DFT results

Q: What does DFT (PBEsol) give for MgTi3Fe4 in R-3m?
A: The lowest optical-branch frequency at the BZ center (negative for an imaginary mode) is 169.0 cm^-1.